Mg3HfZr2Ni3 (Amm2) was studied in DFT-r2SCAN, where its mean distance from Hf to its 11 nearest neighbours equals 2.938 Å.
Within DFT-r2SCAN, Mg3Hf2ZrNi3 (Amm2) is found to have a mean distance from Hf to its 11 nearest neighbours of 2.933 Å.